Computed values

When orthorhombic Al$_2$BAs$_2$Sb (Imm2) is calculated with HISS+SOC, the computed minimum direct energy gap is 2.358 eV. When SnGe4Si (Imm2) (at 4.5 GPa) is calculated with GW (G₀W₀@r2SCAN), the computed minimum direct energy gap is 0.766 eV. We ran DD-RSH-CAM on monoclinic tin zinc oxide Sn$_2$ZnO$_3$ (P2$_1$/m) and found that its computed minimum direct energy gap is 3.275 eV. When KInC2O6 (R-3) (+1.6% biaxial strain in the (0001) plane) is calculated with evGW0@r2SCAN, the computed minimum direct energy gap is 7.431 eV. We ran HISS+SOC on Al4NAs2Bi (I-4) and found that its computed minimum direct energy gap is 0.456 eV. When triclinic Te$_2$O$_2$I$_7$Br (P1) is calculated with BEEF-vdW, the computed minimum direct energy gap is 1.714 eV. When trigonal B$_3$As$_2$Sb (P3m1) (-0.75% biaxial strain in the (10-10) plane) is calculated with r²SCAN, the computed minimum direct energy gap is 1.676 eV. When rock-salt gallium(III) nitride (Fm$\bar{3}$m) is calculated with optB88-vdW, the computed minimum direct energy gap is 2.800 eV. As measured, GaN (hexagonal, P63mc) has a band gap of 3.4 eV. When Zn3S2Te (I-4m2) (+3.6% biaxial strain in the (001) plane) is calculated with HSE06, the computed minimum direct energy gap is 2.215 eV, the strain energy is 13.48 meV atom⁻¹ and the mean in-plane stress (negative in compression) is 2.625 GPa. When rhombohedral Ba$_2$BN$_2$Br (R$\bar{3}$m) (on the lattice of Ba2BN2Cl) is calculated with r²SCAN, the computed minimum direct energy gap is 3.420 eV. We ran SCAN0 on trigonal sodium calcium lanthanum bromide NaCaLaBr$_6$ (P3) (-0.75% biaxial strain in the (11-20) plane) and found that its computed minimum direct energy gap is 6.044 eV. We ran HSE06 on monoclinic HgGa$_2$S$_2$Se$_2$ (C2) (at 1 GPa) and found that its computed minimum direct energy gap is 2.200 eV. When CaHfO3 (R-3c) is calculated with v2-sregTM, the computed minimum direct energy gap is 4.473 eV. We ran HSE06 on monoclinic hafnium molybdate (C2/c) (-3% uniaxial strain along [100]) and found that its computed minimum direct energy gap is 4.544 eV, its strain energy is 3.376 meV atom⁻¹ and its tension-positive uniaxial stress is -2.579 GPa. We ran DSH on orthorhombic sulfuric anhydride (Pnna) and found that its computed minimum direct energy gap is 5.847 eV. We ran MS0 on rhombohedral zirconium(IV) sulfide (R$\bar{3}$m) (-1% biaxial strain in the (0001) plane) and found that its computed minimum direct energy gap is 1.961 eV.